At the MACE-MPA-0 (machine-learned potential) level, trigonal Hg2MgTe3 (mercury magnesium telluride) in P3m1 shows a bulk modulus K of 35 GPa.
According to DFT (PBE), HgZnTe2 in P63mc has a bulk modulus K of 38 GPa.